Simulation summary

DyPdBi (F-43m, No. 216) by PET-OMat-S (machine-learned potential) (remark: not the ground state) -> atomic volume 25.4 Å³ per atom